First-principles data

RPBE on rescaled r2SCAN geometries predicts that P bound to the Al vacancy in RuAl in Pm-3m (8 Ru and 6 Al around P, counting Al vacancy formation relative to pure Al, P supplied by PH3 with loss of H2) (remark: not checked against measurements) has a solution energy E_sol excluding zero-point energy of 0.04 eV and a dissolution energy with r2SCAN zero-point correction of -0.14 eV.
r2SCAN+rVV10 predicts that one Xe atom in Si32C16O48H32 supercell representing OSG (SiCOH) with one CH2 bridge per three oxygen bridges (energetically preferred site in one glass model, centered 2.97 Å from the nearest atom of the unperturbed network, closest approach Xe–H at 3.07 Å) (remark: not checked against measurements; the glass is a bond-switching model) has an insertion energy (from the gas phase, negative when bound) of -0.33 eV and a solution-energy zero-point correction ΔE_ZPE of 0.01 eV.
PBE0-D3(BJ) on r2SCAN+rVV10 geometries predicts that one Ar atom in TiO2 glass (energetically preferred site in one glass model, centered 2.11 Å from the nearest atom of the unperturbed network, closest approach Ar–O at 2.61 Å) (remark: not checked against measurements; a learned potential made the glass) has an insertion energy (from the gas phase, negative when bound) of 1.16 eV.
DFT (r2SCAN) predicts that Ta-site Cu in Ta5N6 in P63/mcm (lowest-energy inequivalent site) (remark: not checked against measurements; the ideal crystal is unstable in this method) has a Cu impurity formation energy, referenced to bulk Cu and bulk Ta of 1.63 eV.
DFT (r2SCAN) gives interstitial Ru in amorphous Zr2Al2O7 (charge state q = +3, electron chemical potential at midgap, average over the cells' most stable sites) (remark: not checked against measurements; a learned potential made the glass) a dissolution energy relative to bulk Ru of 2.91 eV and a solution energy relative to an isolated Ru atom of -3.36 eV.
DFT (r2SCAN) predicts that interstitial Ag in amorphous Ta36Si14N50 (inserted into the largest voids, then relaxed, average over sites) (remark: not checked against measurements; a learned potential made the glass; the glass settled further at some sites) has a dissolution energy relative to bulk Ag of 1.58 eV.
PBEsol on r2SCAN geometries gives an interstitial W atom in Mo2N in I41/amd (remark: not checked against measurements; the host's order may not be its lowest; the perfect host can distort, which makes this less sure; a lower, rearranged form of the interstitial may be missing; it pushes an atom of Mo off its site) a dissolution energy of W, referenced to bulk W of 6.98 eV.
r2SCAN+rVV10 predicts that one CO molecule in silicon (amorphous, hydrogenated, 10 at.% H, cell formula H12Si108) (energetically preferred site in one glass model, centered 2.34 Å from the nearest atom of the unperturbed network, closest approach C–H at 2.35 Å) (remark: not checked against measurements; a learned potential made the glass; for the intact gas, which may also react with the glass) has an insertion energy (from the gas phase, negative when bound) of -0.03 eV and a solution-energy zero-point correction ΔE_ZPE of 0.03 eV.